harmonic transition-state theory on optB88-vdW//rev-vdW-DF2 run on the reaction Ru(CH2CHCHCH2)(CO)2* → Ru(CH2CHCHCH2)(CO)* + CO* on Ru(0001) (remark: the same calculation in rev-vdW-DF2 missed its lab check on barriers) finished: log10 k_fwd (s⁻¹) at 200 °C = 9.1, log10 k_fwd (s⁻¹) at 300 °C = 9.8, log10 k_fwd (s⁻¹) at 400 °C = 10.3, log10 of the reverse rate constant in s⁻¹ at 300 °C, per site at unit coverages = 5.9